Calculated properties

YIrAgAl₅ (C2/m) by DFT-HSE06 → theoretical band gap Eg 0.00 eV
AgAuIn₂Te₈ (P1̄) by EV93 → theoretical band gap Eg 0.00 eV
CSe₂ (P4₂/mnm) by r2SCAN+D3(BJ) → theoretical band gap Eg 2.47 eV
In₅B₃As₅Sb₃ (R3m) by DFT (LDA) → theoretical band gap Eg 0.00 eV
Ge₂H₆O₂S (Cmcm) by HSE06+D3 → theoretical band gap Eg 4.23 eV
Pb3Cd2S5 (I4/mmm), +0.75% biaxial strain in the (100) plane by r2SCAN+rVV10 → theoretical band gap Eg 0.69 eV
C₁₂H₁₂S₄ (P2₁/c), at 1 GPa by DFT (LDA) → theoretical band gap Eg 1.04 eV
Mg2FeH6 (Fm-3m), +6.75% shear strain between [110] and [001] by PBE0 → theoretical band gap Eg 4.62 eV
Mg4SSe2Te (C2) by DFT-PBEsol → theoretical band gap Eg 2.24 eV
Ba₂PdNiSb₂ (P6̄m2), +1.2% biaxial strain in the (0001) plane by DFT-r2SCAN → theoretical band gap Eg 0.00 eV
Ga5Al2Sb7 (I-4m2), -1.2% uniaxial strain along [001] by DFT-HSE06 → theoretical band gap Eg 1.01 eV
ZrTiVN₃ (P3m1), -4.5% biaxial strain in the (11-20) plane, other dimensions held by PBEsol+DMFT → theoretical band gap Eg 0.00 eV
Sr8SnPbO12 (R-3), -1% uniaxial strain along [11-20] by DFT-HSE06 → theoretical band gap Eg 3.77 eV
ZnAl4As4S (R3m), -3.6% biaxial strain in the (0001) plane, other dimensions held by GW (G0W0@r2SCAN) → theoretical band gap Eg 1.87 eV
CHN₅O₃ (Cc), -0.8% uniaxial strain along [001] by HSE06+D3 → theoretical band gap Eg 4.85 eV
CrV₂WN₄ (P6̄m2) by optB88-vdW → theoretical band gap Eg 0.00 eV
Ta₂Al₃ (I4/mmm) by DFT-PBEsol → theoretical band gap Eg 0.00 eV
Ag₂CdSiS₃Te (Cm) by r2SCAN0 → theoretical band gap Eg 2.49 eV
RbTlLi₂Cd₂Te₄ (C222) by DFT-HSE06 → theoretical band gap Eg 2.23 eV
NpPt (Cmcm), +1% biaxial strain in the (001) plane by optB88-vdW → theoretical band gap Eg 0.00 eV
Ag₂MgSnS₄ (Ama2) by PBEsol+D3 → theoretical band gap Eg 0.45 eV
Pd₈Te (I4/mmm), +2.25% uniaxial strain along [110] by BEEF-vdW → theoretical band gap Eg 0.00 eV
Ga₇AlTe₃Se₅ (P3m1), +1.5% biaxial strain in the (0001) plane by DFT-r2SCAN → theoretical band gap Eg 0.71 eV
NiRuGe₂ (P2₁/m) by HISS+SOC → theoretical band gap Eg 0.00 eV